Computed values

With r²SCAN+D3(BJ)-ATM, we obtain for a neutral tellurium vacancy (site 4 of 7) in TiZr3SeTe7 (space group P3m1, no. 156) (36-atom supercell, referenced to the pure elements) a defect formation enthalpy ΔH_f of 2.8 eV.
With DFT-r2SCAN, we obtain for a neutral yttrium vacancy (site 2 of 2) in GaSc2Y2N5 (space group R3m, no. 160) (30-atom supercell, referenced to the pure elements) a defect formation enthalpy ΔH_f of 9.1 eV.
Calculations on a neutral Pd vacancy (site 1 of 3) in Yb3Pd4 (space group R-3) (28-atom cell, Pd-rich) with DFT-PBEsol yield a defect formation enthalpy ΔH_f of 1.1 eV.
With mBEEF, we obtain for a neutral palladium-on-rhodium antisite defect in Ga2PdRhLa (space group P4/nmm, no. 129) (30-atom supercell, referenced to the pure elements) (remark: doubtful: it includes the strain energy of another functional's geometry) a defect formation enthalpy ΔH_f of 0.1 eV.
Calculations on a neutral In vacancy in PdAuAgIn (space group P42/mmc) (32-atom cell, from the pure elements) with DFT-HSE06 (remark: doubtful: it includes the strain energy of another functional's geometry) yield a defect formation enthalpy ΔH_f of 1.5 eV.
Calculations on a neutral native copper interstitial in Al3Cu2NiY3 (space group P31m, no. 157) (27-atom supercell, referenced to the pure elements) with PET-OMAD-S (machine-learned potential) yield a defect formation enthalpy ΔH_f of 1.4 eV.
With rSCAN, we obtain for a neutral native tin interstitial in tin sesquiselenide (space group R-3m, no. 166) (supercell of 35 atoms, under tin-rich conditions) (remark: doubtful: it includes the strain energy of another functional's geometry) a defect formation enthalpy ΔH_f of 1.3 eV.
Calculations on a neutral antimony vacancy in Pt5Mg2Sb (space group Pbam, no. 55) (32-atom supercell, referenced to the pure elements) with AM05 (remark: doubtful: it includes the strain energy of another functional's geometry) yield a defect formation enthalpy ΔH_f of 2.2 eV.